First-principles data

## AsNbSi in P4/nmm, In replacing Si, 1 in 8
SCAN results
density of states within about 0.4 eV of the Fermi level: 0.245 states/eV per atom

## ordered In0.8Ga0.2Sb in R3m, neutral Sb vacancy (site 2 of 5), 30-atom cell
DFT-PBEsol results
density of states within about 0.4 eV of the Fermi level: 0.233 states/eV per atom

## AlC2Mo3 MAX phase, Pb replacing Al, 12.5% Pb
DFT-PBEsol results
remark: doubtful: the cells may differ in a second way, such as a distortion that only some of them made, so their differences needn't come from the stated change
density of states within about 0.4 eV of the Fermi level: 0.624 states/eV per atom

## ζ′-Au5Sn
DFT (LDA) results
remark: doubtful
density of states within about 0.4 eV of the Fermi level: 0.263 states/eV per atom

## Ga3Hf5 in P63/mcm
DFT-PBE results
remark: doubtful: the average over energy may be far from the value at the Fermi level itself, and can even change the other way
density of states within about 0.4 eV of the Fermi level: 0.718 states/eV per atom

## CrMoN2 in P63/mmc
DFT-PBE results
density of states within about 0.4 eV of the Fermi level: 0.629 states/eV per atom

## CoCuSi4 in R-3m, neutral Cu vacancy, 24-atom cell
r2SCAN+rVV10 results
density of states within about 0.4 eV of the Fermi level: 0.264 states/eV per atom

## ordered K6CTe0.5Se0.5 in P2/m
PBE+D3(BJ) results
density of states within about 0.4 eV of the Fermi level: 0.623 states/eV per atom

## β-nickel monoaluminide, Ga replacing Al, 3.12% Ga
DFT-PBEsol results
density of states within about 0.4 eV of the Fermi level: 0.466 states/eV per atom

## CInZr2 MAX phase
DFT (LDA) results
density of states within about 0.4 eV of the Fermi level: 0.341 states/eV per atom

## CuLi2Sn in F-43m, Ni replacing Cu, 12.5% Ni
DFT (LDA) results
density of states within about 0.4 eV of the Fermi level: 0.272 states/eV per atom

## Zr4Al2CN in P-3m1, neutral Zr-on-Al antisite, 32-atom cell
DFT-PBE results
density of states within about 0.4 eV of the Fermi level: 0.494 states/eV per atom

## Ge5Sn in Imm2, As replacing Ge (next to 2 Ge and 2 Sn), under +1.6% of biaxial strain in the (100) plane ({110} on the underlying cubic axes), 4% As
DFT-PBE results
density of states within about 0.4 eV of the Fermi level: 0.130 states/eV per atom

## C49 zirconium disilicide, neutral B interstitial, 30-atom cell
DFT-r2SCAN results
density of states within about 0.4 eV of the Fermi level: 0.350 states/eV per atom

## WNb3 in Pmmm, Ta substituting for Nb (site 2 of 3), under -0.8% of biaxial strain in the (100) plane ({110} on the underlying cubic axes), 1 in 24
DFT-PBEsol results
density of states within about 0.4 eV of the Fermi level: 0.982 states/eV per atom

## C3Ta2Zr in P-3m1, neutral C vacancy (next to 3 Ta and 3 Zr), 24-atom cell
DFT-PBEsol results
density of states within about 0.4 eV of the Fermi level: 0.309 states/eV per atom

## ordered Hf0.5Ti0.5Ge in Pmma, Zr replacing Hf, 25% Zr
rev-vdW-DF2 results
density of states within about 0.4 eV of the Fermi level: 0.520 states/eV per atom

## Au2Mg in I4/mmm, Zn replacing Mg, 20% Zn
DFT-r2SCAN results
density of states within about 0.4 eV of the Fermi level: 0.273 states/eV per atom

## N6Nb2Ta3V in P3
DFT-r2SCAN results
density of states within about 0.4 eV of the Fermi level: 0.140 states/eV per atom

## TaNb4N5 in P-6m2, Bi substituting for Nb (site 1 of 2), 25% Bi
MS2 results
density of states within about 0.4 eV of the Fermi level: 0.305 states/eV per atom

## CHfNZr in R3m
revPBE results
density of states within about 0.4 eV of the Fermi level: 0.240 states/eV per atom

## Co3Si in P63/mmc
DFT (LDA) results
density of states within about 0.4 eV of the Fermi level: 1.348 states/eV per atom

## ordered GeTe0.5S0.5Se, 2D slab
DFT-PBE results
density of states within about 0.4 eV of the Fermi level: 0.337 states/eV per atom

## WHfO4 in Pmmm
DFT-PBE results
density of states within about 0.4 eV of the Fermi level: 0.517 states/eV per atom

## NaCuAs in P63/mmc, Ti substituting for Na, 1 in 8
DFT-PBE results
remark: doubtful
density of states within about 0.4 eV of the Fermi level: 0.467 states/eV per atom

## AsBeGeP in Pm, neutral Ge self-interstitial, 32-atom cell
rSCAN results
density of states within about 0.4 eV of the Fermi level: 0.167 states/eV per atom

## TaNbWSe4S2 in Cm
DFT (LDA) results
remark: doubtful: the average over energy may be far from the value at the Fermi level itself, and can even change the other way
density of states within about 0.4 eV of the Fermi level: 0.397 states/eV per atom

## Al7PtTi4 in Pmmm
DFT-r2SCAN results
density of states within about 0.4 eV of the Fermi level: 0.515 states/eV per atom

## Br6K2W in Fm-3m
DFT-PBE results
remark: doubtful
density of states within about 0.4 eV of the Fermi level: 0.761 states/eV per atom

## FPPb2 in R-3m, S replacing P, 25% S
DFT-r2SCAN results
remark: doubtful
density of states within about 0.4 eV of the Fermi level: 0.197 states/eV per atom

## ordered TiPtGe0.5Si0.5 in Pmn21, Ga replacing Si, 1 in 4
DFT-r2SCAN results
density of states within about 0.4 eV of the Fermi level: 0.474 states/eV per atom

## NNbTa in Cm, C replacing N (site 2 of 2), 11.1% C
DFT-PBEsol results
remark: doubtful: the average over energy may be far from the value at the Fermi level itself, and can even change the other way
density of states within about 0.4 eV of the Fermi level: 0.367 states/eV per atom